1. LaPd3 (P6_3/mmc, #194): r2SCAN density of electronic states g(E) within roughly 0.4 eV on either side of the Fermi level 0.352 states/eV per atom
2. Cr6Al2GaB6 (C2/m, #12), +3% biaxial strain in the (100) plane: PBEsol density of electronic states g(E) within roughly 0.4 eV on either side of the Fermi level 0.615 states/eV per atom, E_strained − E_unstrained 24.95 meV/atom, mean in-plane stress σ∥ (positive = tensile) 14.00 GPa